crystal  symmetry  system  theory  CBM effective mass [m0]
monoclinic Cd2 S1 Se1  Cm  ε<sub>biax</sub> = +1% in the (100) plane  PBE  0.08
Na3AgS2  Ibam  +1% biaxial strain in the (001) plane, other dimensions held  PBEsol  0.37
HfSnO4  P-3m1  at 2 GPa  PBE  0.48
spinel magnesium orthogermanate  -  -  AM05  0.32
tetragonal Cl6 Li1 Pb2 Rb1  P4/mmm  at 3 GPa  PBE  0.53
trigonal Al2 In1 O6 Y1  P-3m1  -  PBEsol  0.40
Ge2N2O  Cmc21  -0.5% uniaxial strain along [001]  PBEsol  0.32
YSc2InN4  P1  -  PBEsol  0.28